Computed values

Within r2SCAN+U, orthorhombic Sr₂FeInO₅ [Ima2, no. 46] is found to have a magnetic moment of 0.0 μB per atom.
Within DFT-r2SCAN, tetragonal MnPd₅Au₂ [P4/mmm, no. 123] is found to have a magnetic moment of 0.0 μB per atom.
Within DFT-PBE, tetragonal BaLu₂F₈ [I4̄2m, no. 121] is found to have a magnetic moment of 0.0 μB per atom.
LiTbGa6 [Fm-3m] was studied in DFT-r2SCAN (remark: 4f moments left out), where its magnetic moment equals 0.0 μB per atom.
Within DFT-r2SCAN, tetragonal BaFeH₈ [P4/nmm, no. 129] is found to have a magnetic moment of 0.0 μB per atom.
GdHg3 [Pm-3m] was studied in DFT-r2SCAN, where its magnetic moment equals 0.0 μB per atom.
Within DFT-r2SCAN, cubic Cu₃MnCr₄O₁₂ [Im3̄, no. 204] is found to have a magnetic moment of 0.0 μB per atom.
monoclinic CuZnTi₂O₆ [Pc, no. 7] was studied in r2SCAN+U (remark: the magnetic order is undecided), where its magnetic moment equals 0.1 μB per atom.
Rb4PbO4 [P-421c] was studied in DFT-PBE, where its magnetic moment equals 0.0 μB per atom.
monoclinic InGaTe₂ [Cm, no. 8] was studied in DFT-r2SCAN, where its magnetic moment equals 0.0 μB per atom.
Within DFT-PBE, monoclinic K₂MoO₂S₂ [C2/m, no. 12] is found to have a magnetic moment of 0.0 μB per atom.
Within HSEsol, half-Heusler LiMgBi [F-43m] is found to have a magnetic moment of 0.0 μB per atom.
Within r2SCAN+D4, Zr3Ir3Bi2Sb [Imm2] is found to have a magnetic moment of 0.0 μB per atom.
monoclinic K₂Na₂Lu₃FeO₈ [C2/m, no. 12] was studied in r2SCAN+U, where its magnetic moment equals 0.0 μB per atom.
triclinic Na₂MgBeH₆ [P1̄, no. 2] was studied in DFT-r2SCAN, where its magnetic moment equals 0.0 μB per atom.
tetragonal TaVFe₆ [P4/mmm, no. 123] was studied in DFT-r2SCAN, where its magnetic moment equals 1.4 μB per atom.
Within DFT-r2SCAN, orthorhombic CuTa₂Se₄ [Pmc2₁, no. 26] is found to have a magnetic moment of 0.0 μB per atom.
Within DFT-r2SCAN, rhombohedral GdYb₃O₄F [R3m, no. 160] is found to have a magnetic moment of 0.0 μB per atom.
Within r2SCAN+rVV10, monoclinic K₂SnBr₆ [P2₁, no. 4] is found to have a magnetic moment of 0.0 μB per atom.
Within DFT-r2SCAN, NaPtAs [Pnma] is found to have a magnetic moment of 0.0 μB per atom.
cubic VRe₃ [Pm3̄n, no. 223] was studied in DFT-PBE, where its magnetic moment equals 0.0 μB per atom.
Within DFT-PBE, monoclinic BeSO₄·H₂O [Cc, no. 9] is found to have a magnetic moment of 0.0 μB per atom.
TbAuO2 [R-3m] was studied in DFT-r2SCAN (remark: 4f moments left out), where its magnetic moment equals 0.0 μB per atom.
Within DFT-r2SCAN, orthorhombic Ca₃As₄ [Ibam, no. 72] is found to have a magnetic moment of 0.0 μB per atom.
Within r2SCAN+rVV10, orthorhombic Tl₂Pt₃Se₄ [Cmmm, no. 65] is found to have a magnetic moment of 0.0 μB per atom.
tetragonal Cs₂AgPdBr₅ [P4/mmm, no. 123] was studied in r2SCAN+rVV10, where its magnetic moment equals 0.0 μB per atom.
Within DFT-r2SCAN, BaYb4O5 [R-3m] is found to have a magnetic moment of 0.1 μB per atom.
Within DFT-r2SCAN, rhombohedral Nd₃Pd₃Bi₄ [R3, no. 146] (remark: 4f moments left out) is found to have a magnetic moment of 0.0 μB per atom.
Within DFT-PBE, WBe [Pm-3m] is found to have a magnetic moment of 0.0 μB per atom.
Within DFT-r2SCAN, LiTbMg4 [F-43m] (remark: 4f moments left out) is found to have a magnetic moment of 0.0 μB per atom.
monoclinic SrCaSi₂N₄ [C2, no. 5] was studied in DFT-r2SCAN, where its magnetic moment equals 0.0 μB per atom.
K2LiVF6 [Fm-3m] was studied in r2SCAN+U (remark: the magnetic order is undecided), where its magnetic moment equals 0.2 μB per atom.